BaPbZr₂O₆ (Pmm2) (+1.6% uniaxial strain along [001]) was studied in GGA-PBE (remark: doubtful), where its hole eff. mass (directional harmonic avg.) equals 1.820 m_0.
LaYPt4Sn4 (P4mm) was studied in GGA-PBEsol, where its ρ equals 11.27 g cm⁻³, its average distance from each atom to its closest neighbor equals 2.759 Å, its unit-cell edge length a equals 4.530 Å, its c equals 10.65 Å and its average first-shell bond length around the Sn site equals 2.643 Å.
SrCaRh₃O₈ (R3m) was studied in MACE-MPA-0 (machine-learned potential), where its elastic stiffness coefficient c44 equals 30.70 GPa, its VRH Poisson's ratio equals 0.360, its longitudinal acoustic velocity (polycrystalline average) equals 5.359 km s⁻¹, its transverse elastic wave velocity in the polycrystal equals 2.508 km s⁻¹ and its Debye temperature (elastic) equals 351.3 K.
Cu2Zn3O5 (R3m) was studied in PBEsol+D3(BJ), where its DOS near EF (about ±0.2 eV) equals 0.575 states/eV per atom and its maximum atom-resolved spin moment equals 0.000 μB.
CaMnFeP₂ (I-4m2) (-2% biaxial strain in the (001) plane) was studied in GGA-PBEsol, where its volume per atom equals 13.9 Å^3/atom.
Within GGA-PBEsol, NbZr₃O₈ (R-3m) (at 7.5 GPa) is found to have a volume per atom of 10.4 Å^3/atom.
titanium dioxide (C2/m) (on the lattice of ZrO2) was studied in PBEsol+U (remark: doubtful: a control may not isolate what it is meant to, or may not be quite as described), where its hole eff. mass (directional harmonic avg.) equals 2.233 m_0. Experimentally, unstrained TiO2 (anatase, I41/amd) has a hole mass of 0.8 m_e.
Within r2SCAN+rVV10, GaPbTe (R-3m) is found to have a DOS near EF (about ±0.2 eV) of 0.484 states/eV per atom.